Computed values

Task: estimate the ωB97M-V//ωB97X-D3(BJ) result for the gas-phase dissociation ZrCl3(NC4H8)⁻ → ZrCl3⁻ + NC4H8 (ligand: pyrrolidino) (remark: not checked against measurements; a ground state's spin is unsure).
Answer: reaction energy for dissociation at 0 K 3.45 eV

Q: What does HSE06 on r2SCAN+rVV10 geometries give for wurtzite ZnO with Ca on 8.33% of the cation sites ((0001) film at -3% biaxial strain, one quasi-random Zn44Ca4O48 cell) (remark: this method missed its lab check)?
A: The calculated bandgap (counting any defect levels) is 2.74 eV.

Task: estimate the rev-vdW-DF2 result for layer of N adatoms on the Si-terminated (10-12) surface of NbSi2 (1.53 nm² surface supercell) (remark: not checked against measurements; the surface itself rearranges; at best metastable in rev-vdW-DF2).
Answer: mean formation energy per adsorbate at 12.4 per nm², against N2(g) -0.83 eV

Q: What does r2SCAN+rVV10 give for the reaction SiH2Cl* → SiH2* + Cl* (further dissociation; following SiH2Cl2 → SiH2Cl* + Cl*; the grafted Si is bonded to three Ru of the surface) on clean (0001) surface of Ru (surface cell area 1.01 nm²) (remark: a ligand had already left the adsorbed group, unlike in the equation; the starting fragment isn't quite the equation's)?
A: The R(Si-Cl) in the transition-state geometry, bond broken is 2.51 angstrom and the lower bound on ν_imag at the transition state is 123 cm^-1.

Task: estimate the r2SCAN meta-GGA result for N on Ge's site next to P on Ge's site in diamond-cubic Ge in Fd-3m (at the measured lattice, charge 0, C3v symmetry, atom: the defect's P, with 3 Ge as neighbours).
Answer: on-site IFC along the stiffest principal axis (rest of the lattice fixed) 10.8 eV/Å², self-force constant along the middle principal axis with the rest of the lattice frozen 10.8 eV/Å² and lowest eigenvalue of the single-atom Hessian (all other atoms frozen) 6.40 eV/Å²

Q: What does r2SCAN meta-GGA give for an ordered alloy with C on 1 of 16 Si sites in Si in Fd-3m (neutral Si15C cell of symmetry F-43m, in tension along [111], other stresses relaxed) (remark: not checked against measurements; the structure may change to another form before the highest stress; earlier instabilities weren't tested)?
A: The theoretical tensile strength, taken at the first true-stress peak is 17.2 GPa, the critical engineering strain εc at peak tensile stress is 20 % and the solute-induced relative change in the host's ideal strength in tension is -19.7 %.

Task: estimate the DFT (PBEsol) result for w-Al0.75Sc0.25N:Y with Y at 8.33% of cation sites ((0001) film, +1% epitaxial strain, one Al32Sc12Y4N48 SQS supercell) (remark: the same calculation in HSE06 missed its lab check).
Answer: calculated bandgap (counting any defect levels) 3.02 eV

Task: estimate the DFT (PBEsol) result for F(i) migration in alpha-titanium in P63/mmc, no. 194 (path: the lowest for long-range travel) (remark: this method missed its lab check).
Answer: lowest eigenvalue of the saddle-point elastic dipole tensor relative to the orientation-averaged ground state (positive for lattice expansion) 2.8 eV, intermediate principal value of the saddle-point elastic dipole tensor relative to the orientation-averaged ground state (positive = expansive) 3.6 eV and maximum eigenvalue of the elastic dipole difference P_saddle − ⟨Pgs⟩, with ⟨ ⟩ the average over orientations (positive = expansive) 4.1 eV

Task: estimate the ωB97M-V//ωB97X-D3(BJ) result for the gas-phase dissociative electron attachment e⁻ + Ti(allyl)Cl3 → Ti(allyl)Cl2 + Cl⁻ (remark: not checked against measurements).
Answer: Eth (thermochemical, 0 K) -0.25 eV

Task: estimate the HSE06-D3(BJ)//r2SCAN+rVV10 with a ωB97M-V cluster correction result for the reaction O-H* + Si2H6 → O-SiH2(SiH3)* + H2 (first ligand exchange) on (101)-oriented alpha-cristobalite SiO2 with a silanol number of 4.9 OH/nm2 (all single silanols) (1.63 nm² surface cell) (remark: r2SCAN+rVV10 missed its lab check on barriers).
Answer: E(TS) − E(adsorbed reactants) 1.78 eV, E(TS) − E(separated reactants) 1.36 eV, Ea,rev (from adsorbed products) 2.44 eV and maximum rise in energy from any state to a later one on the full reaction and desorption profile 1.78 eV

Task: estimate the HSE06 hybrid DFT result for the W(Zn) defect in zinc telluride.
Answer: emission FWHM at 300 K for electron capture in charge state +1 0.25 eV

Q: What does HSE06 on r2SCAN geometries give for the intrinsic I2 fault on the (0001) plane in zinc monoxide in P63mc, no. 186 (remark: the same calculation in r2SCAN missed its lab check)?
A: The fault energy per unit area is 81.9 mJ/m².